DFT results

rev-vdW-DF2 gives ZrSSe(S-Zr-Se)/PtSe₂, halfway between AbC AcB and AbC BaC, ZrSSe on top and its atoms listed from the bottom (stacking written from the bottom layer up, anion sites capitalized, lattice mismatch fully accommodated by strain) (remark: not checked against measurements) a Δφ (electrostatic potential in vacuum, above minus below) of -24.5 mV. rev-vdW-DF2 gives a bilayer of boron phosphide on MoSSe (S-Mo-Se from the bottom) midway between AbA Ba and AbA Cb stacking (stacking written from the bottom layer up, anion sites capitalized, lattice mismatch fully accommodated by strain) (remark: not checked against measurements) a Δφ (electrostatic potential in vacuum, above minus below) of 899.5 mV. optB86b-vdW gives the ZrSSe-on-SnSe₂ bilayer, AbC BcA stacked, with the ZrSSe layer ordered S-Zr-Se upward (stacking written from the bottom layer up, anion sites capitalized, lattice mismatch fully accommodated by strain) (remark: not checked against measurements) a Δφ (electrostatic potential in vacuum, above minus below) of -8.9 mV, a rigid-layer shear (C) mode frequency of 11.1 cm⁻¹ and a rigid-layer LBM frequency of 29.4 cm⁻¹. HSE06-D3(BJ) on r2SCAN+rVV10 geometries predicts that a bilayer of α-In2Se3-type Al2Se3 (fourfold side down) midway between AbBcA BcCaB and AbBcA CaAbC stacking (anion positions in capital letters, lowest atomic plane first) (remark: not checked against measurements) has a Δφ (electrostatic potential in vacuum, above minus below) of -3894.1 mV. rev-vdW-DF2 predicts that a SnS₂-supported SnSSe layer (Se-Sn-S bottom to top) in AbC AbC registry (stacking written from the bottom layer up, anion sites capitalized, lattice mismatch fully accommodated by strain) (remark: not checked against measurements) has a Δφ (electrostatic potential in vacuum, above minus below) of -201.7 mV, a rigid-layer shear (C) mode frequency of 20.2 cm⁻¹ and a rigid-layer LBM frequency of 30.7 cm⁻¹. optB86b-vdW gives a bilayer of PtSSe (S-Pt-Se from the bottom) on PtS2 in AbC AcB stacking (sites lettered from the bottom, anions in capitals, strained to a common lattice) (remark: not checked against measurements) a Δφ (electrostatic potential in vacuum, above minus below) of 797.3 mV, a rigid-layer shear (C) mode frequency of 20.0 cm⁻¹ and a rigid-layer LBM frequency of 30.0 cm⁻¹. HSE06-D3(BJ) on r2SCAN+rVV10 geometries gives an antiparallel bilayer of MgCl2 on PtSe2 in AbC AcB stacking (sites lettered from the bottom, anions in capitals, strained to a common lattice) (remark: not checked against measurements) a Δφ (electrostatic potential in vacuum, above minus below) of 146.7 mV. rev-vdW-DF2 gives PtSSe stacked AbC AcB on a ZrS₂ layer, its S side down and Se side up (S-Pt-Se) (stacking written from the bottom layer up, anion sites capitalized, lattice mismatch fully accommodated by strain) (remark: not checked against measurements) a Δφ (electrostatic potential in vacuum, above minus below) of 658.5 mV, a rigid-layer shear (C) mode frequency of 17.5 cm⁻¹ and a rigid-layer LBM frequency of 35.9 cm⁻¹. optB86b-vdW predicts that a bilayer of H-MoSeTe (Se-Mo-Te from the bottom) in AbA CbC stacking (anion positions in capital letters, lowest atomic plane first) (remark: not checked against measurements) has a Δφ (electrostatic potential in vacuum, above minus below) of 1238.5 mV, a rigid-layer shear (C) mode frequency of 11.1 cm⁻¹ and a rigid-layer LBM frequency of 24.5 cm⁻¹. HSE06-D3(BJ) on r2SCAN+rVV10 geometries gives a HfSe₂-supported SnSSe layer (Se-Sn-S bottom to top) in AbC AbC registry (stacking written from the bottom layer up, anion sites capitalized, lattice mismatch fully accommodated by strain) (remark: not checked against measurements) a Δφ (electrostatic potential in vacuum, above minus below) of -329.9 mV.